NaPuO2 [C2/c]
functional: DFT-r2SCAN
effective mass of electrons: 6.80 m_0

CaHgS2O8 [P-3m1, No. 164]
functional: r²SCAN shifted to the HSE06 gap
refractive index at 589 nm (E ⊥ c): 1.67
n (E ∥ c, λ = 589 nm): 1.78

NiDyGe [Pnma, No. 62]
functional: DFT-r2SCAN
remark: metallic, and in good metals electrons carry most of the heat
κe (Wiedemann–Franz, 300 K): 17 W/(m K)
B/G ratio: 1.80
longitudinal wave speed cL: 4.63 km/s
transverse acoustic velocity: 2.61 km/s
vm: 2.91 km/s
θD: 334 K
minimal lattice thermal conductivity (k_min): 0.81 W/(m K)

Zn2Cu2Ba3Sb4 [P-3m1, No. 164]
functional: r²SCAN+rVV10
formation energy: -0.74 eV per atom

monoclinic Al2SrO4
functional: r²SCAN shifted to the HSE06 gap
E_onset (direct absorption, α = 1/μm): 6.60 eV
calculated absorption onset relative to the band gap: 0.65 eV
E_onset (direct absorption, α = 10/μm): 7.25 eV
coefficient of direct absorption for 589 nm light: 0.00 per μm
ideal solar cell efficiency for a 0.5 μm thick absorber with direct absorption only: 0.0 %

Ga5InMg6 [Immm, No. 71]
functional: DFT-r2SCAN
per-atom electron population of the occupied In(5s) states: 1.4
centroid of the occupied In 5s PDOS (EF = 0): -5.60 eV
per-atom electron population of the occupied In(5p) states: 2.7
centroid of the occupied In 5p PDOS (EF = 0): -3.30 eV
per-atom electron population of the occupied Ga(4s) states: 1.5
centroid of the occupied Ga 4s PDOS (EF = 0): -5.99 eV

CuN4O10 [P21/m]
functional: r²SCAN+rVV10
C11: 38.6 GPa
C12: 20.3 GPa
C13: 12.3 GPa
C22: 80.0 GPa
C23: 16.7 GPa
C33: 38.0 GPa

Ga2Zn2CaSr [P-3m1, No. 164]
functional: DFT-r2SCAN
volume-normalized absorption cross section of a small nanosphere in water (400–700 nm): 22 μm²/μm³
volume-normalized absorption cross section of a small nanosphere in water (700–1350 nm): 4.7 μm²/μm³

Ni2LaSr [Amm2, No. 38]
functional: DFT-r2SCAN
per-atom electron population of the occupied La(5d) states: 2.5
centroid of the occupied La 5d PDOS (EF = 0): -1.99 eV
per-atom electron population of the occupied La(4f) states: 0.2
centroid of the occupied La 4f PDOS (EF = 0): -1.60 eV
per-atom electron population of the occupied Ni(3d) states: 9.0
centroid of the occupied Ni 3d PDOS (EF = 0): -1.70 eV

Mg3Pd2PtZn3 [P-62m]
functional: DFT-r2SCAN
per-atom electron population of the occupied Pd(4d) states: 9.6
centroid of the occupied Pd 4d PDOS (EF = 0): -3.26 eV
per-atom electron population of the occupied Pt(5d) states: 9.4
centroid of the occupied Pt 5d PDOS (EF = 0): -3.70 eV
per-atom electron population of the occupied Zn(3d) states: 10
centroid of the occupied Zn 3d PDOS (EF = 0): -7.52 eV

MoSrO2N [P4/mmm, No. 123]
functional: DFT-r2SCAN
remark: metallic, and in good metals electrons carry most of the heat
B/G ratio: 1.75
longitudinal wave speed cL: 7.81 km/s
transverse acoustic velocity: 4.45 km/s
vm: 4.94 km/s
θD: 635 K
minimal lattice thermal conductivity (k_min): 1.7 W/(m K)

Ni6MoMg [P4/mmm, No. 123]
functional: DFT-r2SCAN
Mo 4d partial density of states at the Fermi level per eV per Mo atom: 0.68
Ni 3d partial density of states at the Fermi level per eV per Ni atom: 0.17

Hf2TiNi4As4 [Pm]
functional: DFT-r2SCAN
average Bader charge of Hf: 1.66 e
average Bader charge of Ti: 1.42 e
average Bader charge of Ni: -0.22 e
average Bader charge of As: -0.96 e

Rb3Bi2Br9 [P21/c]
functional: DFT-HSE06
calculated minimum direct band gap: 3.56 eV
calculated Eg^SOC: 2.60 eV
calculated min. direct gap (incl. SOC): 2.60 eV
observed: Rb3Bi2Br9 (orthorhombic, Pnma): band gap = 2.62 eV

PtCoCuS4 [Imma, No. 74]
functional: DFT-r2SCAN
bulk modulus B: 119 GPa

Al2FeTeO8 [Cmmm, No. 65]
functional: r²SCAN+U
effective mass of electrons: 4.30 m_0